| formula | method | remark | adsorption energy from the free atom (negative if bound) [eV] |
|---|---|---|---|
| a single Ru adatom on Ru(0001) with Sb in a quarter of its top layer | PBEsol | the same calculation in r2SCAN+rVV10 missed its lab check on metal adatoms; functionals disagree on its spin; the added element's arrangement is assumed | -5.529 |
| single Al atom adsorbed on Cu(111) | RPBE | the same calculation in r2SCAN+rVV10 missed its lab check on metal adatoms | -2.638 |
| single Mo atom adsorbed on Ti(0001) | RPBE | the same calculation in r2SCAN+rVV10 missed its lab check on metal adatoms; functionals disagree on its spin | -4.189 |
| isolated W adatom on W(110) with 0.25 ML of Ti substituted into the surface layer | r2SCAN+rVV10 | this method missed its lab check on metal adatoms; the added element's arrangement is assumed | -6.904 |
| adsorbed Rh monomer on two Rh monolayers grown pseudomorphically on Ir(111) | RPBE | the same calculation in r2SCAN+rVV10 missed its lab check on metal adatoms; functionals disagree on its spin; the added element's arrangement is assumed | -3.788 |
| isolated Mo adatom on Co(0001) whose top layer contains Mn at a fraction of 1/4 | r2SCAN+rVV10 | this method missed its lab check on metal adatoms; the added element's arrangement is assumed | -3.906 |
| single Ti adatom on uncoated GaN(10-10) | PBEsol | the same calculation in r2SCAN+rVV10 missed its lab check on metal adatoms; the adatom is metastable, as it's lower once it enters or rearranges the surface | -4.958 |
| a single F adatom on bare TiN(111), ending in Ti | r2SCAN+rVV10 | not checked against measurements; the program warned about an electronic state; the slab's magnetism may be an artefact | -6.493 |
| a single Rh adatom on two layers of pseudomorphic Ru on Rh(111) | PBEsol | the same calculation in r2SCAN+rVV10 missed its lab check on metal adatoms; the added element's arrangement is assumed | -5.740 |
| individual copper atom adsorbed on Mo(110) with 1/4 ML of copper embedded in the first atomic layer | r2SCAN+rVV10 | this method missed its lab check on metal adatoms; the added element's arrangement is assumed | -3.803 |
| single Pt atom adsorbed on Al(111) | r2SCAN+rVV10 | this method missed its lab check on metal adatoms | -6.418 |
| isolated Bi adatom on single-layer MoS2 | HSE06+D3(BJ)//r2SCAN+rVV10 | the same calculation in r2SCAN+rVV10 missed its lab check on metal adatoms | -0.560 |